Simulation summary

crystal & case & functional & remark & O 1s XPS binding energy shift (initial-state approximation) referenced to the mean of all O sites in the defect-free film [eV] & initial-state ΔBE(O 1s) vs. the same atom without the defect [eV] \\
\hline
amorphous oxide of In and Zn in the atomic ratio 1:1 & O atom (bonded to 3 In and 1 Zn; 3.73 Å from the defect) at interstitial H (charge -1; as a hydroxyl; nearest metals In at 2.5 Å, In at 2.7 Å, In at 2.8 Å, In at 2.8 Å and In at 3.1 Å) & DFT (r2SCAN) & not checked against measurements; a learned potential made the glass; it may ionize in a larger cell; metals trap two of the electrons, and in HSE06 such forms are almost never as stable as charge +1; without the cell's charged background, about 0.2 eV higher per unit of positive charge; with the core hole its sign may differ & 0.07 & 0.00 \\
amorphous oxide of Ga and Zn in the atomic ratio 1:5 & O atom (bonded to 1 Ga and 2 Zn; 2.99 Å from the defect) at interstitial H (charge -1; as a hydroxyl; nearest metals Ga at 2.3 Å, Zn at 2.6 Å, Zn at 2.7 Å, Ga at 2.7 Å and Ga at 3.4 Å) & DFT (r2SCAN) & not checked against measurements; a learned potential made the glass; metals trap two of the electrons, and in HSE06 such forms are almost never as stable as charge +1; without the cell's charged background, about 0.2 eV higher per unit of positive charge; with the core hole its sign may differ & -0.40 & -0.12 \\
amorphous In-Ga oxide (In:Ga = 1:2) & O atom (bonded to 3 In and 1 Ga; 3.22 Å from the defect) at interstitial H (charge +1; as a hydroxyl; nearest metals Ga at 2.3 Å, In at 2.4 Å, In at 2.6 Å, Ga at 2.7 Å and In at 2.9 Å) & DFT (r2SCAN) & not checked against measurements; a learned potential made the glass; without the cell's charged background, about 0.2 eV higher per unit of positive charge; with the core hole its sign may differ & -0.36 & -0.09 \\
amorphous In-Ga-Zn-O (In:Ga:Zn = 5:1:6) & O atom (bonded to 3 In and 1 Zn; 2.69 Å from the defect) at interstitial H (charge -1; as H on metal; nearest metals Zn at 1.7 Å, Zn at 1.9 Å, In at 2.3 Å, Zn at 2.5 Å and Zn at 3.1 Å) & DFT (r2SCAN) & not checked against measurements; a learned potential made the glass; usually not the lowest form at this charge; includes a lasting rearrangement of the glass; without the cell's charged background, about 0.2 eV higher per unit of positive charge; with the core hole its sign may differ & -0.02 & -0.33 \\
amorphous In-Ga-Zn-O (In:Ga:Zn = 1:4:1) & O atom (bonded to 1 In, 2 Ga and 1 Zn; 3.21 Å from the defect) at interstitial H (charge -1; as a hydroxyl; nearest metals Zn at 2.4 Å, Ga at 2.5 Å, In at 2.6 Å, Zn at 2.7 Å and Zn at 2.7 Å) & DFT (r2SCAN) & not checked against measurements; a learned potential made the glass; it may ionize in a larger cell; metals trap two of the electrons, and in HSE06 such forms are almost never as stable as charge +1; without the cell's charged background, about 0.2 eV higher per unit of positive charge; with the core hole its sign may differ & 0.12 & 0.01 \\
amorphous In-Ga-Zn oxide (In:Ga:Zn = 2:3:1) & O atom (bonded to 3 Ga; 3.82 Å from the defect) at an O vacancy (charge +2; the missing O was bonded to 1 In, 1 Ga and 1 Zn; nearest metals Zn at 2.3 Å, In at 2.4 Å, Ga at 2.6 Å, In at 3.0 Å and In at 3.2 Å) & DFT (r2SCAN) & not checked against measurements; a learned potential made the glass; includes a lasting rearrangement of the glass; without the cell's charged background, about 0.2 eV higher per unit of positive charge; with the core hole its sign may differ & -0.16 & -0.68 \\
amorphous oxide of In and Zn in the atomic ratio 1:2 & O atom (neighbours Zn at 1.92 Å (which has 3 O), Zn at 1.93 Å (4 O), Zn at 1.97 Å (4 O), Zn at 2.13 Å (5 O); 3.31 Å from the defect) at an O vacancy (charge +2; the missing O was bonded to 1 In and 3 Zn; nearest metals Zn at 2.3 Å, In at 2.4 Å, Zn at 2.8 Å, Zn at 2.9 Å and Zn at 3.0 Å) & DFT (r2SCAN) & not checked against measurements; a learned potential made the glass; without the cell's charged background, about 0.2 eV higher per unit of positive charge; with the core hole its sign may differ & 0.46 & 0.75 \\
amorphous In-Ga-Zn oxide (In:Ga:Zn = 2:1:2) & O atom (bonded to 1 In, 1 Ga and 1 Zn; 3.17 Å from the defect) at interstitial H (charge +1; as a hydroxyl; nearest metals Zn at 2.4 Å, Zn at 2.5 Å, Zn at 2.5 Å, In at 2.6 Å and In at 3.0 Å) & DFT (r2SCAN) & not checked against measurements; a learned potential made the glass; includes a lasting rearrangement of the glass; without the cell's charged background, about 0.2 eV higher per unit of positive charge; with the core hole its sign may differ & -0.62 & -0.43 \\
amorphous In-Ga-Zn oxide (In:Ga:Zn = 2:1:1) & O atom (bonded to 3 In and 1 Ga; 2.65 Å from the defect) at an O vacancy holding two H (charge +2; as one H on metal and a hydroxyl; the missing O was bonded to 1 In, 2 Ga and 1 Zn; nearest metals Ga at 1.7 Å, Zn at 2.0 Å, In at 2.2 Å, Ga at 2.9 Å and In at 3.8 Å) & DFT (r2SCAN) & not checked against measurements; a learned potential made the glass; without the cell's charged background, about 0.2 eV higher per unit of positive charge; with the core hole its sign may differ & 1.15 & 0.07 \\
amorphous In-Ga-Zn-O (In:Ga:Zn = 1:3:2) & O atom (bonded to 1 In and 2 Ga; 3.33 Å from the defect) at an O vacancy with one H 2.6 Å away (charge -1; as H on metal; the missing O was bonded to 1 Ga and 3 Zn; the metals nearest to the vacant site are Ga at 1.5 Å, Zn at 1.7 Å, Zn at 1.8 Å, Zn at 3.0 Å and Ga at 3.3 Å) & DFT (r2SCAN) & not checked against measurements; a learned potential made the glass; metals trap two of the electrons, and in HSE06 such forms are almost never as stable as charge +1; without the cell's charged background, about 0.2 eV higher per unit of positive charge; with the core hole its sign may differ & 0.15 & -0.34 \\
amorphous oxide of Ga and Zn in the atomic ratio 5:1 & O atom (bonded to 3 Ga; 3.81 Å from the defect) at interstitial H (charge -1; as a hydroxyl; nearest metals Ga at 2.4 Å, Ga at 2.5 Å, Ga at 2.9 Å, Ga at 3.0 Å and Ga at 3.2 Å) & DFT (r2SCAN) & not checked against measurements; a learned potential made the glass; metals trap two of the electrons; includes a lasting rearrangement of the glass; without the cell's charged background, about 0.2 eV higher per unit of positive charge; with the core hole its sign may differ & -0.15 & -0.05 \\
amorphous In-Ga-Zn oxide (In:Ga:Zn = 1:1:4) & O atom (bonded to 1 Ga and 3 Zn; 3.57 Å from the defect) at interstitial H (charge +1; as a hydroxyl; nearest metals Zn at 2.3 Å, Ga at 2.6 Å, Ga at 2.7 Å, In at 2.9 Å and Zn at 2.9 Å) & DFT (r2SCAN) & not checked against measurements; a learned potential made the glass; without the cell's charged background, about 0.2 eV higher per unit of positive charge; with the core hole its sign may differ & -0.19 & -0.10 \\
amorphous oxide of In and Ga in the atomic ratio 1:5 & O atom (bonded to 2 In and 2 Ga; 2.45 Å from the defect) at interstitial H (charge -1; as H on metal; nearest metals In at 1.8 Å, In at 2.0 Å, Ga at 2.8 Å, Ga at 2.8 Å and In at 3.2 Å) & DFT (r2SCAN) & not checked against measurements; a learned potential made the glass; usually not the lowest form at this charge; includes a lasting rearrangement of the glass; without the cell's charged background, about 0.2 eV higher per unit of positive charge; with the core hole its sign may differ & 0.06 & -0.38 \\
low-density a-InGaZnO$_4$ model with ρ = 4.75 g·cm⁻³ & O atom (bonded to 2 In and 1 Zn; 3.96 Å from the defect) at an O vacancy holding one H (charge -1; as H on metal; the missing O was bonded to 2 In, 1 Ga and 1 Zn; nearest metals In at 1.7 Å, Ga at 2.0 Å, In at 2.4 Å, Zn at 2.7 Å and Zn at 3.4 Å) & DFT (r2SCAN) & not checked against measurements; a learned potential made the glass; it may ionize in a larger cell; metals trap two of the electrons, and in HSE06 such forms are almost never as stable as charge +1; without the cell's charged background, about 0.2 eV higher per unit of positive charge; with the core hole its sign may differ & 0.16 & 0.20 \\
amorphous Ga-Zn oxide (Ga:Zn = 1:1) & O atom (bonded to 2 Ga and 2 Zn; 3.73 Å from the defect) at interstitial H (charge -1; as H on metal; nearest metals Zn at 1.7 Å, Ga at 1.8 Å, Zn at 2.6 Å, Ga at 2.7 Å and Zn at 2.7 Å) & DFT (r2SCAN) & not checked against measurements; a learned potential made the glass; usually not the lowest form at this charge; without the cell's charged background, about 0.2 eV higher per unit of positive charge; with the core hole its sign may differ & 0.68 & -0.37 \\
amorphous In-Ga-Zn-O (In:Ga:Zn = 3:1:1) & O atom (bonded to 3 In and 1 Ga; 3.51 Å from the defect) at interstitial H (charge -1; as a hydroxyl; nearest metals Ga at 2.5 Å, In at 2.7 Å, Ga at 2.7 Å, In at 2.9 Å and Ga at 3.1 Å) & DFT (r2SCAN) & not checked against measurements; a learned potential made the glass; it may ionize in a larger cell; metals trap two of the electrons, and in HSE06 such forms are almost never as stable as charge +1; includes a lasting rearrangement of the glass; without the cell's charged background, about 0.2 eV higher per unit of positive charge; with the core hole its sign may differ & 0.14 & -0.12 \\
amorphous oxide of In and Zn in the atomic ratio 1:5 & O atom (bonded to 4 Zn; 3.32 Å from the defect) at an O vacancy (charge 0; the missing O was bonded to 2 In and 2 Zn; nearest metals In at 1.7 Å, Zn at 1.9 Å, Zn at 2.1 Å, In at 2.9 Å and Zn at 3.2 Å) & DFT (r2SCAN) & not checked against measurements; a learned potential made the glass; it may ionize in a larger cell; with the core hole its sign may differ & 0.14 & 0.15 \\
amorphous In-Ga-Zn-O (In:Ga:Zn = 3:2:1) & O atom (bonded to 2 In and 1 Ga; 2.56 Å from the defect) at interstitial H (charge -1; as H on metal; nearest metals Ga at 1.6 Å, Zn at 1.8 Å, Ga at 2.9 Å, Ga at 3.2 Å and In at 3.4 Å) & DFT (r2SCAN) & not checked against measurements; a learned potential made the glass; usually not the lowest form at this charge; without the cell's charged background, about 0.2 eV higher per unit of positive charge; with the core hole its sign may differ & -0.20 & -0.17 \\
amorphous In-Ga-Zn oxide (In:Ga:Zn = 2:1:3) & O atom (bonded to 1 In and 3 Zn; 3.05 Å from the defect) at an O vacancy (charge +2; the missing O was bonded to 2 In and 2 Zn; nearest metals Zn at 2.1 Å, In at 2.3 Å, In at 2.3 Å, Zn at 2.4 Å and Zn at 3.5 Å) & DFT (r2SCAN) & not checked against measurements; a learned potential made the glass; without the cell's charged background, about 0.2 eV higher per unit of positive charge; with the core hole its sign may differ & 0.36 & 0.15 \\
amorphous oxide of In and Zn in the atomic ratio 1:3 & O atom (bonded to 1 In and 2 Zn; to 2 In and 2 Zn without the defect; 1.66 Å from the defect) at interstitial H (charge +1; as a hydroxyl; nearest metals Zn at 2.3 Å, Zn at 2.5 Å, In at 2.8 Å, In at 2.8 Å and In at 3.0 Å) & DFT (r2SCAN) & not checked against measurements; a learned potential made the glass; includes a lasting rearrangement of the glass; without the cell's charged background, about 0.2 eV higher per unit of positive charge; with the core hole its sign may differ & -0.55 & -0.45 \\
amorphous oxide of In and Zn in the atomic ratio 5:1 & O atom (bonded to 4 In; 2.64 Å from the defect) at interstitial H (charge -1; as H on metal; nearest metals In at 1.8 Å, In at 2.3 Å, In at 2.5 Å, In at 3.1 Å and In at 3.1 Å) & DFT (r2SCAN) & not checked against measurements; a learned potential made the glass; usually not the lowest form at this charge; includes a lasting rearrangement of the glass; without the cell's charged background, about 0.2 eV higher per unit of positive charge; with the core hole its sign may differ & 0.16 & -0.19 \\
glassy In$_2$O$_3$ & O atom (bonded to 4 In; to 3 In without the defect; 3.81 Å from the defect) at interstitial H (charge -1; as a hydroxyl; nearest metals In at 2.6 Å, In at 2.7 Å, In at 2.9 Å, In at 3.2 Å and In at 3.2 Å) & DFT (r2SCAN) & not checked against measurements; a learned potential made the glass; metals trap two of the electrons, and in HSE06 such forms are almost never as stable as charge +1; includes a lasting rearrangement of the glass; without the cell's charged background, about 0.2 eV higher per unit of positive charge; with the core hole its sign may differ & 0.33 & 0.38 \\
amorphous oxide of In and Zn in the atomic ratio 2:1 & O atom (bonded to 3 In and 1 Zn; 3.75 Å from the defect) at interstitial H (charge -1; as a hydroxyl; nearest metals In at 2.4 Å, In at 2.7 Å, In at 2.7 Å, In at 2.8 Å and Zn at 2.8 Å) & DFT (r2SCAN) & not checked against measurements; a learned potential made the glass; the structure isn't a minimum in HSE06; it may ionize in a larger cell; metals trap two of the electrons, and in HSE06 such forms are almost never as stable as charge +1; without the cell's charged background, about 0.2 eV higher per unit of positive charge; with the core hole its sign may differ & -0.08 & -0.09 \\
amorphous oxide of In and Ga in the atomic ratio 3:1 & O atom (bonded to 2 In and 1 Ga; 2.95 Å from the defect) at an O vacancy holding one H (charge -1; as H on metal; the missing O was bonded to 3 In and 1 Ga; nearest metals In at 2.1 Å, In at 2.2 Å, Ga at 2.5 Å, In at 2.7 Å and In at 3.6 Å) & DFT (r2SCAN) & not checked against measurements; a learned potential made the glass; it may ionize in a larger cell; metals trap two of the electrons, and in HSE06 such forms are almost never as stable as charge +1; without the cell's charged background, about 0.2 eV higher per unit of positive charge; with the core hole its sign may differ & -0.13 & 0.11 \\